{"formula": "CaF6Li4", "sg": "P4/mmm", "xc": "HSE06", "calculated band gap [eV]": 9.23}
{"formula": "BiC2CuO6", "sg": "P-1", "xc": "r2SCAN+rVV10", "ρ [g cm⁻³]": 4.99, "decomposition energy ΔEd (compound minus competing phases) [meV/atom]": 60, "cohesion energy [eV atom⁻¹]": 5.18}
{"formula": "Nb2S4V", "sg": "P-31m", "xc": "HSE06", "calculated smallest direct gap [eV]": 0.35}
{"formula": "Cu2Zn3S4", "sg": "P-4m2", "xc": "r2SCAN+rVV10", "E_f [eV atom⁻¹]": -0.65}
{"formula": "CuGaNiSc", "sg": "F-43m", "xc": "r2SCAN", "bulk modulus [GPa]": 131}
{"formula": "NbRuS4", "sg": "C2/m", "xc": "r2SCAN+rVV10", "E_f [eV atom⁻¹]": -0.91}
{"formula": "AlB12Co2V4", "sg": "Immm", "xc": "r2SCAN", "total magnetic moment per atom [μ_B/atom]": 0.00}
{"formula": "Br2Ca2Te", "sg": "P-3m1", "xc": "HSE06", "calculated band gap [eV]": 3.39}